DFT results

According to r²SCAN, a defect pair of a lithium atom occupying a gallium lattice site and a magnesium atom occupying a gallium lattice site (Li_Ga–Mg_Ga) in GaN has a pair binding energy for (Li_Ga-Mg_Ga)^-1 formed from Li_Ga^0 + Mg_Ga^-1 (positive if bound) of 0.08 eV, a pair binding energy for (Li_Ga-Mg_Ga)^-2 formed from Li_Ga^-1 + Mg_Ga^-1 (positive if bound) of -0.24 eV and a pair binding energy for (Li_Ga-Mg_Ga)^-3 formed from Li_Ga^-2 + Mg_Ga^-1 (positive if bound) of -0.98 eV.
At the r²SCAN level, a defect pair of a tantalum atom occupying a hafnium lattice site and an interstitial hydrogen atom (Ta_Hf–H_i) in polar orthorhombic HfO2 (#29) shows a pair binding energy for (Ta_Hf-H_i)^+2 formed from Ta_Hf^+1 + H_i^+1 (positive if bound) of -0.14 eV, a pair binding energy for (Ta_Hf-H_i)^0 formed from Ta_Hf^+1 + H_i^-1 (positive if bound) of 0.43 eV, a pair binding energy for (Ta_Hf-H_i)^-1 formed from Ta_Hf^0 + H_i^-1 (positive if bound) of 0.31 eV, a pair binding energy for (Ta_Hf-H_i)^-2 formed from Ta_Hf^-1 + H_i^-1 (positive if bound) of 0.34 eV and a pair binding energy for (Ta_Hf-H_i)^-3 formed from Ta_Hf^-2 + H_i^-1 (positive if bound) of 0.47 eV.
According to HSE, a defect pair of a gallium atom occupying an aluminum lattice site and a sulfur atom occupying a nitrogen lattice site (Ga_Al–S_N) in AlN has a pair binding energy for p-type limit, E_F = E_v (positive if bound) of 0.13 eV, a pair binding energy for E_F = E_v + E_g/2 (positive if bound) of 0.13 eV, a pair binding energy for n-type limit, E_F = E_c (positive if bound) of 0.55 eV and a pair binding energy for neutral defects (positive if bound) of 0.24 eV.
According to r²SCAN, Sc on Hf's site next to Sc on Hf's site in HfZrO4 (Pc) (an ordered alloy) has a pair binding energy for (Sc_Hf-Sc_Hf)^0 formed from Sc_Hf^0 + Sc_Hf^0 (positive if bound) of 0.65 eV and a pair binding energy for (Sc_Hf-Sc_Hf)^-2 formed from Sc_Hf^-1 + Sc_Hf^-1 (positive if bound) of -0.13 eV.
According to r²SCAN, La on Zr's site next to Mg on Zr's site in monoclinic ZrO2 (P21/c) has a pair binding energy for (La_Zr-Mg_Zr)^-3 formed from La_Zr^-1 + Mg_Zr^-2 (positive if bound) of -0.09 eV.
According to HSE, Ga on Si's site next to S on Si's site in diamond cubic Si (Fd-3m) has a pair binding energy for p-type limit, E_F = E_v (positive if bound) of 1.52 eV, a pair binding energy for E_F = E_v + E_g/2 (positive if bound) of 1.49 eV, a pair binding energy for n-type limit, E_F = E_c (positive if bound) of 0.86 eV and a pair binding energy for neutral defects (positive if bound) of 2.00 eV.
According to r²SCAN, a defect pair of an interstitial nitrogen atom and an interstitial nitrogen atom (N_i–N_i) in 4H-SiC (#186) (remark: N_i can rearrange into a lower defect) has a pair binding energy for (N_i-N_i)^0 formed from N_i^0 + N_i^0 (positive if bound) of 2.13 eV and a pair binding energy for (N_i-N_i)^-2 formed from N_i^-1 + N_i^-1 (positive if bound) of 0.94 eV.
At the r²SCAN level, a defect pair of a magnesium atom occupying a zinc lattice site and an indium-site vacancy (Mg_Zn–V_In) in InGaZnO4 (#10) (ordered mixed crystal) (remark: Mg_Zn–v_In(-2) can rearrange into a lower defect; Mg_Zn–v_In can rearrange into a lower defect) shows a pair binding energy for (Mg_Zn-V_In)^-2 formed from Mg_Zn^0 + V_In^-2 (positive if bound) of -0.09 eV.
According to r²SCAN, Si on Al's site next to a vacancy of Al in theta-Al2O3 (C2/m) (remark: v_Al(-3) may not be converged) has a pair binding energy for (Si_Al-V_Al)^-2 formed from Si_Al^+1 + V_Al^-3 (positive if bound) of 1.44 eV.
At the PBE0 level, a defect pair of a germanium atom occupying a gallium lattice site and a nitrogen atom occupying an oxygen lattice site (Ge_Ga–N_O) in monoclinic Ga2O3 (remark: the host may rearrange around Ge_Ga–N_O(+3)) shows a pair binding energy for (Ge_Ga-N_O)^+3 formed from Ge_Ga^+1 + N_O^+2 (positive if bound) of -0.89 eV.
According to HSE, a defect pair of a lanthanum atom occupying a hafnium lattice site and a phosphorus atom occupying a silicon lattice site (La_Hf–P_Si) in hafnon (HfSiO4) has a pair binding energy for (La_Hf-P_Si)^+1 formed from La_Hf^0 + P_Si^+1 (positive if bound) of 0.09 eV, a pair binding energy for (La_Hf-P_Si)^0 formed from La_Hf^-1 + P_Si^+1 (positive if bound) of 0.52 eV and a pair binding energy for (La_Hf-P_Si)^-2 formed from La_Hf^-1 + P_Si^-1 (positive if bound) of 0.12 eV.
At the HSE level, a defect pair of a hafnium atom occupying a germanium lattice site and an yttrium atom occupying a germanium lattice site (Hf_Ge–Y_Ge) in α-quartz GeO2 (#152) (remark: Hf_Ge–Y_Ge(0) is lower with its parts further apart; Y_Ge can rearrange into a lower defect) shows a pair binding energy for (Hf_Ge-Y_Ge)^0 formed from Hf_Ge^0 + Y_Ge^0 (positive if bound) of 0.20 eV.